Formula & Case & Theory & Remark & Result \\
\hline
Hf$_{2}$Si$_{2}$O$_{5}$N$_{2}$ glass & reaction Hf-O + H2O → Hf-OH + H-O of one molecule with one Hf-O bond, at one 2.02 Å bond picked for a low transition state, with the attacked Hf bonded to 3 O and 2 N, and the leaving O to 3 Hf at angles of 122° and 133° to the bond, at the transition state & r2SCAN+rVV10 & a learned potential made the glass; other bonds change too; the attacked bond doesn't fully break & Bader charge of the attacked Hf 2.54 e; Bader charge of the leaving O -1.31 e; Bader charge of the molecule's O -1.34 e; Bader charge of the transferred H 0.63 e \\
a-SiO$_{2}$ functionalized with OH at 4.1 groups/nm² & Si atom (in Cl2HSi; bonded to H and 2 Cl, and to O of the surface) of the adsorbed product of the step O-H* + SiHCl3 → O-SiHCl2* + HCl, 0.69 nm⁻² coverage & r2SCAN on r2SCAN+rVV10 geometries & one small patch, and a learned potential made the glass; the surface is metastable, as it has a lower form; the product may have lower forms & Bader charge of Si (ground state) 2.92 e; Bader charge of Si (with the core hole, counting its charge) 2.52 e; adsorbate's gain of Bader electrons with the core hole (which overstates the charge transfer) 0.23 \\